Calculated properties

Calculations on a Si dangling bond (backed by three Si, a model of the Pb1 centre) near the interface of SiO2 on Si(001) (0.6 Å into the Si from interface 2, total charge 0, reaction: Si-H + H2S → Si-SH + H2) with r2SCAN+rVV10 (remark: one path at one site in one model; not checked against measurements) yield a TS energy vs. isolated neutral passivated site + H2S(g) of 2.00 eV and a product-state energy referenced to the isolated neutral passivated defect and gaseous H2S of 0.14 eV.